Calculated properties

crystal  symmetry  theory  volume [Å³ per atom]
ScHfN2  P63/mmc, No. 194  OFR2  11.4